At the rev-vdW-DF2 level, a bilayer of GaSe-type Ga2SSe (S-Ga-Ga-Se from the bottom) on HfS2 in AbC BaaB stacking (stacking notation starts at the bottom, capitals mark anions, common in-plane lattice imposed on the layers) (remark: not checked against measurements) shows an electrostatic potential difference (vacuum above minus vacuum below) of 210.0 mV, an interlayer shear mode frequency in the rigid-layer approximation of 12.6 1/cm and a rigid-layer breathing mode frequency of 28.5 1/cm.

According to optB86b-vdW, a vertically stacked bilayer of HfSSe over HfS₂ (HfSSe ordered S-Hf-Se from below) at the midway point between AbC AcB and AbC BaC stacking (stacking notation starts at the bottom, capitals mark anions, common in-plane lattice imposed on the layers) (remark: not checked against measurements) has an electrostatic potential difference (vacuum above minus vacuum below) of 6.7 mV.

At the rev-vdW-DF2 level, SnSSe on PtSe₂ with the Se plane at the interface (Se-Sn-S upward), AbC AbC stacking (stacking notation starts at the bottom, capitals mark anions, common in-plane lattice imposed on the layers) (remark: not checked against measurements) shows an electrostatic potential difference (vacuum above minus vacuum below) of -200.3 mV, an interlayer shear mode frequency in the rigid-layer approximation of 18.9 1/cm and a rigid-layer breathing mode frequency of 26.2 1/cm.

At the HSE06-D3(BJ) on r²SCAN+rVV10 geometries level, ZrSSe (Se/Zr/S, bottom to top) atop monolayer PtSe₂, AbC AcB stacking (stacking notation starts at the bottom, capitals mark anions, common in-plane lattice imposed on the layers) (remark: not checked against measurements) shows an electrostatic potential difference (vacuum above minus vacuum below) of 169.7 mV.

According to optB86b-vdW, the AbC BcA-stacked ZrSSe/SnSe₂ heterobilayer with ZrSSe on top, ordered Se-Zr-S from the bottom (stacking notation starts at the bottom, capitals mark anions, common in-plane lattice imposed on the layers) (remark: not checked against measurements) has an electrostatic potential difference (vacuum above minus vacuum below) of 116.5 mV, an interlayer shear mode frequency in the rigid-layer approximation of 12.9 1/cm and a rigid-layer breathing mode frequency of 30.5 1/cm.

At the HSE06-D3(BJ) on r²SCAN+rVV10 geometries level, a bilayer of BiTeCl (Te-Bi-Cl from the bottom) on BiTeCl (Cl-Bi-Te from the bottom) in AcB CaB stacking (site order: bottom to top, uppercase = anion) (remark: not checked against measurements) shows an electrostatic potential difference (vacuum above minus vacuum below) of -31.4 mV.

According to HSE06-D3(BJ) on r²SCAN+rVV10 geometries, a bilayer of HfSSe (Se-Hf-S from the bottom) on ZrS2 in AbC CbA stacking (sites lettered from the bottom, anions in capitals, strained to a common lattice) (remark: not checked against measurements) has an electrostatic potential difference (vacuum above minus vacuum below) of 75.3 mV.

At the rev-vdW-DF2 level, an antiparallel bilayer of CdI2-type ZnBr2 on HfSe2 midway between AbC AcB and AbC BaC stacking (stacking notation starts at the bottom, capitals mark anions, common in-plane lattice imposed on the layers) (remark: not checked against measurements) shows an electrostatic potential difference (vacuum above minus vacuum below) of 91.2 mV.

At the rev-vdW-DF2 level, a bilayer of GaSe-type In2SSe (S-In-In-Se from the bottom) on InSe midway between AbbA BaaB and AbbA CbbC stacking (stacking notation starts at the bottom, capitals mark anions, common in-plane lattice imposed on the layers) (remark: not checked against measurements) shows an electrostatic potential difference (vacuum above minus vacuum below) of 174.2 mV.

According to HSE06-D3(BJ) on r²SCAN+rVV10 geometries, a 4-layer stack of GaS in AbbA BccB CbbC BaaB stacking (sites lettered from the bottom, anions in capitals) (remark: not checked against measurements) has an electrostatic potential difference (vacuum above minus vacuum below) of -13.7 mV and a vertical electric polarisation P_2D (upwards taken as positive) of -0.121 pC/m.

At the rev-vdW-DF2 level, a parallel bilayer of GaSe-type InS on SnSe2 midway between AbC AbbA and AbC BccB stacking (sites lettered from the bottom, anions in capitals, strained to a common lattice) (remark: not checked against measurements) shows an electrostatic potential difference (vacuum above minus vacuum below) of 15.7 mV.

According to HSE06-D3(BJ) on r²SCAN+rVV10 geometries, a parallel bilayer of GaSe-type AlS on HfS2 in AbC CaaC stacking (sites lettered from the bottom, anions in capitals, strained to a common lattice) (remark: not checked against measurements) has an electrostatic potential difference (vacuum above minus vacuum below) of 70.3 mV.

According to rev-vdW-DF2, a bilayer of SnSSe (S-Sn-Se from the bottom) in AbC BcA stacking (site order: bottom to top, uppercase = anion) (remark: not checked against measurements) has an electrostatic potential difference (vacuum above minus vacuum below) of 605.7 mV, an interlayer shear mode frequency in the rigid-layer approximation of 13.9 1/cm and a rigid-layer breathing mode frequency of 28.1 1/cm.

At the HSE06-D3(BJ) on r²SCAN+rVV10 geometries level, SnSSe (S/Sn/Se, bottom to top) atop monolayer HfSe₂, AbC AcB stacking (stacking notation starts at the bottom, capitals mark anions, common in-plane lattice imposed on the layers) (remark: not checked against measurements) shows an electrostatic potential difference (vacuum above minus vacuum below) of 310.7 mV.